monolayer HfSeS stacked on monolayer MoS2; r2SCAN+rVV10; binding energy E_b 15.6 meV Å⁻²; interlayer spacing 3.37 Å; interface dipole energy 0.00660 eV
I4/mmm SrO2(001) on I4/mmm KrF2(101); r2SCAN+rVV10; work per unit area to separate the interface into two free surfaces 0.554 J/m²; shortest film–substrate distance 2.21 Å; interface dipole potential -2.78 eV
P42/mnm SnO2(110) on R-3m CuInO2(01-12); r2SCAN+rVV10; work per unit area to separate the interface into two free surfaces 1.02 J/m²; shortest film–substrate distance 2.15 Å; interface dipole potential 1.12 eV
NaCl(100)/BaSiO3(001); r2SCAN+rVV10; work per unit area to separate the interface into two free surfaces 0.385 J/m²; shortest film–substrate distance 2.30 Å; interface dipole potential 0.483 eV
interface of Al0.9375In0.0625As with In0.0625Ga0.9375As0.125Sb0.875 grown on InP(001); HSE06+SOC; electron barrier from Al0.9375In0.0625As into In0.0625Ga0.9375As0.125Sb0.875 0.0981 eV; hole barrier from Al0.9375In0.0625As into In0.0625Ga0.9375As0.125Sb0.875 -1.18 eV; theoretical bandgap of Al0.9375In0.0625As 1.66 eV; theoretical bandgap of In0.0625Ga0.9375As0.125Sb0.875 0.573 eV
Ru4Si3(001)/SrO(100); r2SCAN+rVV10; shortest film–substrate distance 1.69 Å; interface dipole potential 2.63 eV
orthorhombic sulphur dioxide (SO2) (space group Aea2); r2SCAN+rVV10; ρ 2.09 g/cm³; energy relative to competing phases -32 meV/atom; atomization energy per atom 3.99 eV per atom; vs experimental value: SO2 (phase not stated): density 1.928 g/cm³ (82 K)
CsY3ThCoNi2C9 (space group Pmn21); r²SCAN; V/N 15.1 Å³ per atom
Hf5Te4(110)/BP(110); r2SCAN+rVV10; shortest film–substrate distance 2.35 Å; interface dipole potential -1.93 eV
ZrPtGe(100)/NaCl(100); r2SCAN+rVV10; shortest film–substrate distance 2.67 Å; interface dipole potential 2.06 eV
CdTe(110)/InSb(110); r2SCAN+rVV10 with HSE06 band edges; hole barrier from CdTe into InSb -0.737 eV; vs experimental value: the interface of InSb with CdTe: valence band offset 0.87 eV (in size, (100) face, room temperature deposit, not ordered, abrupt interface, soft X-ray photoemission)
Ta2Mn3Ge (space group P63/mmc); r²SCAN; maximum local moment m_max 2.18 Bohr magnetons; volume magnetization μ_0M 0.00 T; absolute spin polarisation at the Fermi level 0.00 %; ferromagnetic stabilization energy relative to the lowest competing magnetic order -38 meV per magnetic atom